First-principles data

Q: What does PBE+D3 give for ordered SnSe0.25S1.75 (space group P3m1, no. 156)?
A: The average volume per atom is 24 Å^3/atom.

Task: estimate the MACE-MPA-0 (machine-learned potential) result for CoPd (11-20) (space group R-3m, no. 166) (t_film = 8.0 Å).
Answer: surface energy 1.7 J/m^2

Task: estimate the optB88-vdW result for an ultrathin sheet of CaAsTe3 (space group R-3, no. 148) (3L).
Answer: ionisation energy 5.7 eV

Q: What does PW91 give for ordered Al0.5In0.5 (space group R-3m, no. 166) (remark: doubtful: the k-mesh, or the interpolation on it, may be too coarse)?
A: The average DOS within approximately ±0.4 eV of the Fermi level is 0.344 states/eV per atom.

Task: estimate the r2SCAN+rVV10 result for NbWMoReS8 (space group Pmm2, no. 25).
Answer: average DOS within approximately ±0.4 eV of the Fermi level 0.367 states/eV per atom and enthalpy of mixing ΔH_mix from the Pmm2 end members W2MoReS8 and Nb2MoReS8 -11.46 meV atom⁻¹

Q: What does r²SCAN give for Al substituting for C (site 1 of 2) in CSi3 (space group P3m1) (1 in 8)?
A: The substitution energy E_sub is 1.7 eV.

Q: What does PBE+D3(BJ) give for a neutral sulfur vacancy defect (VS) (site 2 of 3) in HfSSe (space group P3m1, no. 156) (36-atom cell, μ_i = μ_i(pure element))?
A: The defect formation enthalpy ΔH_f is 4.3 eV.

Q: What does GGA-PBE give for TiOHCl (space group Pmm2, no. 25)?
A: The cell length a is 3.038 Å, the b-axis lattice constant is 3.079 Å and the unit-cell edge length c is 5.549 Å.

Task: estimate the LDA result for an ultrathin sheet of 1T-hafnium disulfide (3L).
Answer: calculated electronic band gap 0.9 eV
Experiment gives bulk HfS2 (P-3m1) a band gap of 2.0 eV (indirect).

Task: estimate the r²SCAN result for a neutral nitrogen vacancy defect (VN) (next to 6 Sc) in ordered Sc0.5Al0.5N (space group R-3m, no. 166) (cell size N_atoms = 32).
Answer: mean radial displacement of the defect's first coordination shell (positive outward) 0.042 Å and max. displacement of host atoms 0.043 Å

Task: estimate the r²SCAN result for a neutral strontium-on-potassium antisite defect (SrK) in KSrNbPO6 (space group F-43m, no. 216) (cell size N_atoms = 40).
Answer: mean radial displacement of the defect's first coordination shell (positive outward) -0.035 Å and max. displacement of host atoms 0.035 Å

Q: What does GGA-PBEsol give for neutral interstitial antimony (Sb_i) in GeSb2Se4 (space group R-3m, no. 166) (cell size N_atoms = 28)?
A: The max. displacement of host atoms is 0.985 Å.

Q: What does GGA-PBE give for InGa5P3As3 (space group P31m, no. 157)?
A: The conduction-band effective mass is 0.05 m_e.

Q: What does r²SCAN give for ScAuGa (space group P63mc)?
A: The average DOS within approximately ±0.2 eV of the Fermi level is 0.586 states/eV per atom.

Q: What does AM05 give for Li3N-type sodium nitride?
A: The calculated electronic band gap is 0.0 eV.

Task: estimate the GGA-PBE result for SnSi2Ge3 (010) (space group Imm2, no. 44) (H-passivated thin film, t = 6.1 Å) (remark: doubtful: it includes the strain energy of another functional's geometry).
Answer: surface energy referenced to the bulk and molecular H2 0.236 J/m^2

Task: estimate the GGA-PBE result for Mg3Ru2 (001) (space group P4_132, no. 213) (t_film = 5.2 Å).
Answer: E_vac − E_F 3.4 eV

Task: estimate the GGA-PBE result for chalcopyrite zinc silicon phosphide (110) (t_film = 17.2 Å).
Answer: electron affinity 4.6 eV

Task: estimate the PET-OMAD-S (machine-learned potential) result for a neutral tungsten vacancy defect (VW) (next to 2 Ge and 8 Si) in W3Ge2Si4 (space group Fmm2, no. 42) (27-atom cell, μ_i = μ_i(pure element)).
Answer: defect formation enthalpy ΔH_f 3.2 eV

Q: What does GGA-PBEsol give for TiW5 (010) (space group Cmmm, no. 65) (t_film = 20.2 Å)?
A: The E_vac − E_F is 5.0 eV.

Task: estimate the PBE+D3(BJ) result for Al2NP (11-20) (space group R-3m, no. 166) (t_film = 4.7 Å).
Answer: average DOS within approximately ±0.2 eV of the Fermi level 0.316 states/eV per atom

Q: What does PBE+D3(BJ) give for TiSn2NbS8 (space group P3m1, no. 156)?
A: The average DOS within approximately ±0.4 eV of the Fermi level is 0.236 states/eV per atom.

Q: What does GGA-PBE give for bcc tantalum?
A: The average DOS within approximately ±0.4 eV of the Fermi level is 1.298 states/eV per atom.

Task: estimate the GGA-PBE result for manganese diboride (MnB2) (space group P6/mmm, no. 191) (remark: not the ground state).
Answer: total magnetic moment per atom 0.6 μB per atom
In experiments on it, the saturation moment per atom is 0.0833 μB (AlB2 type, bulk magnetic measurements).